DFT results

Within r2SCAN meta-GGA, BiLa<sub>8</sub>Sn<sub>5</sub> (I-4, no. 82) (remark: metallic, and in good metals electrons carry most of the heat) is found to have a bulk-to-shear modulus ratio of 1.85, a longitudinal sound velocity v<sub>L</sub> of 3.58 km/s, a shear-wave speed c<sub>s</sub> of 2.01 km/s, an average elastic wave velocity v<sub>m</sub> of 2.23 km/s, a T<sub>D</sub> of 205 K and a minimum phonon thermal conductivity of 0.40 W m⁻¹ K⁻¹. Within r²SCAN+U, Cr<sub>2</sub>O<sub>6</sub>Pt (Pnnm, no. 58) is found to have a total DOS at the Fermi energy calculated with SOC of 0.16 per eV per atom. Within r2SCAN meta-GGA, Ag<sub>4</sub>Ba<sub>2</sub>Mg<sub>5</sub> (Fmmm, no. 69) is found to have an imaginary part of the interband dielectric function at 0.5 eV of 108, an imaginary part of the interband dielectric function at 0.75 eV of 63, an imaginary part of the interband dielectric function at 1 eV of 36, an imaginary part of the interband dielectric function at 1.25 eV of 22, an imaginary part of the interband dielectric function at 1.5 eV of 17 and an imaginary part of the interband dielectric function at 2 eV of 11. Within r²SCAN+U, O<sub>12</sub>Pb<sub>2</sub>V<sub>5</sub> (P2/c, no. 13) is found to have an enthalpy of formation of -2.28 eV atom⁻¹. Within r²SCAN+rVV10, Ba<sub>2</sub>Bi<sub>2</sub>Ca<sub>2</sub>S (I4/mmm, no. 139) is found to have a shortest Ca–S distance of 2.63 Å, a shortest Ba–S distance of 3.14 Å and a shortest Ca–Bi distance of 3.50 Å. Within r2SCAN meta-GGA, ErGeNaO<sub>4</sub> (Pnma, no. 62) is found to have an erbium 5d occupation number per atom of 1.2, a centroid of the occupied Er 5d PDOS (E<sub>VBM</sub> = 0) of -2.30 eV, a germanium 4s occupation number per atom of 0.5, a centroid of the occupied Ge 4s PDOS (E<sub>VBM</sub> = 0) of -6.12 eV, a germanium 4p occupation number per atom of 1.0 and a centroid of the occupied Ge 4p PDOS (E<sub>VBM</sub> = 0) of -3.33 eV. CuNiSe<sub>2</sub> (P-1, no. 2) was studied in r2SCAN meta-GGA, where its cell volume per atom equals 18.0 A^3/atom. TeZr<sub>5</sub> (C2/m, no. 12) was studied in r2SCAN meta-GGA, where its enthalpy of formation equals -0.25 eV atom⁻¹.